Q: What does r²SCAN+rVV10 give for polar orthorhombic (Pca21) HfO2 with Y on 6.25% of the cation sites and compensating vacancies on 1.56% of the O sites (+1% biaxially strained (111) film, disorder represented by a single Hf30Y2O63 SQS, concerted polarization flip along the tetragonal pathway) (remark: not checked against measurements; the tetragonal structure is distorted)?
A: The energy barrier to polarisation reversal, ΔEb is 60.4 meV per formula unit, the E_reversed − E_initial (dopants fixed in place) is 16.0 meV per formula unit, the Psp (half the switching charge along c) is 46.8 μC/cm2 and the spontaneous polarization in the film thickness direction is 26.9 μC/cm2.

Q: What does r²SCAN + a Boltzmann size-effect model give for LaCu2Si2 in I4/mmm, no. 139 ((101) single crystal, in-plane transport perpendicular to [010], fully diffuse surface scattering (p = 0)) (remark: not checked against measurements; its bulk resistivity comes from a calculation that missed its lab check)?
A: The film resistivity ρ at t = 5 nm, T = 295 K is 24.3 μΩ-cm, the film resistivity ρ at t = 10 nm, T = 295 K is 18.7 μΩ-cm and the film resistivity ρ at t = 20 nm, T = 295 K is 15.5 μΩ-cm.

Task: estimate the ωB97M-V//r²SCAN+rVV10 result for the reaction BH3(g) + H* → BH2* + H2(g) (exchange with a surface group; the two bonds swap partners) at a surface Si atom on strained Si(001)-2x1:H (+3.0% in-plane, negative for compression) (2.51 nm² simulation cell) (remark: not checked against measurements; a higher saddle may lie on the way; the saddle covers only a later part of the step; the saddle covers only part of the step).
Answer: Ea,rev (from adsorbed products) 0.04 eV

Q: What does r²SCAN+rVV10 give for the etch step *ZnF + *O + HF(g) + HF(g) → *ZnF-F + *O-H + HF(g), where F is shared with Zn and Zn (HF splitting its H-F bond over ZnF and O, with a second HF as the proton's relay) on fluorinated wurtzite ZnO (0001) surface carrying 5.6 bridging F atoms per nm² (1.08 nm² cell, site where one oxygen atom initially has bonds of 1.95, 2.01, 2.04 and 2.05 Å to zinc) (remark: not checked against measurements; the polar slab has an unscreened field)?
A: The ΔE_rxn with reactants and products at infinite separation is -1.02 eV.

Task: estimate the DFT-PBEsol result for the band of the twist of NH2 bonded to Hf and Si (the higher in wavenumber of 2 such; one mode per cell) at the reacting site after the step N-H* + HfCl4 → N-HfCl3* + HCl on α-cristobalite SiO2(101) with 4.9 NH2 per nm² (1.6 nm² cell) (remark: not checked against measurements; one of several forms of this termination; the product may have lower forms).
Answer: infrared band strength per cell for out-of-plane polarisation 5.2 km/mol

Q: What does PBEsol ΔSCF on r²SCAN geometries give for C on O's site next to W on Hf's site in HfZrO4 in Pc (polar orthorhombic phase, Hf and Zr in alternate (001) planes, charge 0, on the O site with 2 Hf at 2.04 to 2.13 Å and 1 Zr at 2.17 Å, atom: W with 1 C at 1.78 Å and 6 O at 2.03 to 2.44 Å, part of the defect) (remark: such values missed their lab check, which had only other elements)?
A: The W 4f core-level shift with respect to W_Hf in the +2 charge state is -2.66 eV.

Task: estimate the r²SCAN+rVV10 result for scandium-doped tetragonal Hf0.25Zr0.75O2 (space group P42/nmc) with Sc on 12.5% of its cation sites and compensating vacancies on 3.12% of its O sites (fully relaxed Zr21Hf7Sc4O62 supercell, one special quasi-random structure).
Answer: effective number of nearest neighbors of Sc 6.5, mean bond length of scandium atoms 2.156 angstrom, effective number of nearest neighbors of Zr 7.0, mean bond length of zirconium atoms 2.163 angstrom, effective number of nearest neighbors of Hf 6.8 and mean bond length of hafnium atoms 2.142 angstrom

Q: What does DFT-HSE06 give for Ga on the P site in zinc-blende GaP (charge -1, spin 1/2, about Cs symmetry, nucleus: Ga with 1 Ga at 2.35 Å and 3 P at 2.37 to 2.38 Å, 2.35 Å from the atom with the most spin) (remark: the isotropic part lacks core polarization)?
A: The gallium-69 hyperfine parameter along the principal axis of weakest coupling is -54.3 MHz, the gallium-69 hyperfine parameter along the principal axis of second-strongest coupling is -56.0 MHz and the ⁶⁹Ga A-tensor eigenvalue of largest magnitude is -57.9 MHz.

Task: estimate the rev-vdW-DF2 result for an ordered monolayer of the carboxylic acid C8H8O2 (R-COOH → RCOO* + H*, R = benzyl, H* on a surface anion) on pristine (001) facet of monoclinic-phase WO3 (molecular coverage 1.84 nm⁻², 1 per periodic cell) (remark: this kind of calculation missed its lab check; such changes were mostly too negative; protons moved, so the layer isn't quite the equation's product).
Answer: coating-induced work function change Δφ from the vacuum level shift under flat-band conditions -1.28 eV

Q: What does PBE0-D3(BJ)//ωB97X-D3(BJ) give for the encounter complex in the gas-phase protolytic reaction of SiCl(CH3)2(OH) with H2O yielding SiCl(CH3)(OH)2 and CH4 (multiplicity: singlet) (remark: not checked against measurements)?
A: The H_rel (298 K, separated reactants as zero) is -28.3 kJ mol⁻¹.

Task: estimate the rev-vdW-DF2 result for an ordered monolayer of the thiol C4H10S (R-SH → RS* + ½ H2, R = butyl) on bare CoSi2(111), ending in a Si-Co-Si trilayer (molecular coverage 3.28 nm⁻², 2 per periodic cell) (remark: this kind of calculation missed its lab check).
Answer: coating thickness t (highest atom of the surface before coating to highest atom of the monolayer, H ignored) 4.9 angstrom

Q: What does LC-ωPBE-D3(BJ)/SMD//B3LYP-D4 give for the aqueous cleavage of the Si-O bond of SiF3-OAl(OH)2(H2O) (a cluster model of a silicate of Al) by water (3 further explicit waters, in pure water, associative path) (remark: this method missed its lab check; includes the metal's uptake of water; the metal may hold too few waters; forms with a further bridge, which can be much lower, were left out)?
A: The Gibbs energy change ΔG for forming the prereaction complex from the separated reactants at 25 °C is -18.0 kJ mol⁻¹, the G(TS1) − G(separated reactants) for Si–O bond formation with H transfer at 25 °C is 11.3 kJ mol⁻¹, the ΔG of the first intermediate (adduct) vs. separated reactants at 25 °C is -14.0 kJ mol⁻¹, the ΔG(separated reactants → TS2) at 25 °C (H transfer) is 10.9 kJ mol⁻¹, the ΔG(IM2) relative to isolated reactants (adduct, T = 25 °C) is 5.6 kJ mol⁻¹ and the Gibbs free energy of TS3 (Si-O bond cleavage) relative to the separated reactants at 25 °C is 27.7 kJ mol⁻¹.